Calculated properties

With GGA-PBEsol, we obtain for Ca4MgCdP2As2 (Cm) a me* of 0.36 m_e.